Calculated properties

compound	space group	system	theory	remark	result	expt.
YCsSe₂	R3̄m	-	HSE06 hybrid DFT	-	theoretical band-gap energy 2.6 eV	-
ytterbium dialuminide	Fd3̄m	Ni at the Al position, site fraction 1/16	HSE06 hybrid DFT	doubtful: it includes the strain energy of another functional's geometry	substitutional energy 0.0 eV	-
La₃YSc₂O₉	Cm	-	HSE06 hybrid DFT	-	cell length a 13.12 angstrom; b-axis lattice constant 3.855 angstrom; unit cell dimension c 9.683 angstrom	-
SrBi₂O₆(112̄0) surface	P3̄1m	5.6-Å-thick slab	r2SCAN meta-GGA	-	VBM depth below vacuum 7.4 eV	-
AuAg4In	Cmmm	-	r2SCAN meta-GGA	-	ΔEf -0.1 eV per atom	-
alpha-lead dioxide	Pbcn	-	r2SCAN meta-GGA	-	ΔEf -1.0 eV per atom	formation enthalpy -265.95 kJ/mol (α (columbite type))
Cs₂SO₃	P3̄m1	-	HSE06 hybrid DFT	-	ΔEf -1.8 eV per atom	Cs2SO3 (phase not stated): formation enthalpy -1134.7 kJ/mol (single crystal, 298 K)
indium niobate	P2/c	Ge at the Nb position, site fraction 1/4	DFT (PBEsol)	-	substitutional energy 6.0 eV	-
Cu₂SiS₃	-	(010) thin film, thickness: approx. 11 Å, indexing: ordered cell, substitution: O for outermost S	HSE06 hybrid DFT	-	theoretical band-gap energy 1.4 eV	-
TaCoNiSi3	R3m	In substituting for Si (next to 3 Co and 1 Ni), 1 in 12	r²SCAN+SOC	-	substitutional energy 2.2 eV	-
americium phosphide(001) surface	Fm3̄m	14.0-Å-thick slab	MS-B86bl	doubtful: it includes the strain energy of another functional's geometry	specific surface energy 0.8 J/m2	-
Ca₂RhIn₈	P4/mmm	neutral Ca vacancy, supercell size: 33 atoms	r2SCAN meta-GGA	-	DOS near EF (about ±0.4 eV) 0.392 states/eV per atom	-
V₂Pd₃	I4/mmm	-	r²SCAN+rVV10	-	DOS near EF (about ±0.4 eV) 0.930 states/eV per atom	-
GdPd₂In(110) surface	Fm3̄m	4.8-Å-thick slab	HSE06 hybrid DFT	doubtful	DOS near EF (about ±0.2 eV) 0.342 states/eV per atom	-
hexagonal gadolinium oxysulfide(101̄1) surface	P3̄m1	5.9-Å-thick slab	HISS	-	net magnetization 2.8 μ_B/atom	-
YRhPO	P4/nmm	(100) surface, 5.9 Å film	DFT (PBEsol)	-	specific surface energy 1.4 J/m2	-
TaRu₅Si₄	P4/mmm	-	vdW-DF-C09	doubtful: it includes the strain energy of another functional's geometry	ΔEf -0.6 eV per atom	-
Sr₄Al₃In	Pm	-	DFT (PBEsol)	-	ΔEf -0.2 eV per atom	-
Ti₃Re₈Al	P3m1	-	OFR2	-	DOS near EF (about ±0.4 eV) 0.805 states/eV per atom	-
ScMn₃S₄	Pm3̄m	-	r2SCAN meta-GGA	not the ground state	D_calc 3.989 g/cm³; average nearest-neighbor distance 2.601 angstrom; cell length a 5.201 angstrom; mean Sc–neighbor distance (6 nearest neighbors) 2.601 angstrom; mean Mn–neighbor distance (6 nearest neighbors) 2.601 angstrom	-
C40 CrSi2	P6222	Bi substituting for Si, 1 in 18	DD-r²SCANH	doubtful: the k-mesh, or the interpolation on it, may be too coarse	theoretical occupied-unoccupied gap 0.131 eV	-
U₄B₃C₅	Pmm2	-	HSE06 hybrid DFT	-	DOS near EF (about ±0.4 eV) 0.659 states/eV per atom	-
Mg₃Zn₂Sn	P4/mmm	neutral antisite Zn on the Sn sublattice, supercell size: 54 atoms	DFT (PBEsol)	-	DOS near EF (about ±0.4 eV) 0.356 states/eV per atom	-
Hf₄Bi₂SbP	P3̄m1	Ag at the Sb position, site fraction 1/4	r2SCAN meta-GGA	-	DOS near EF (about ±0.4 eV) 0.417 states/eV per atom	-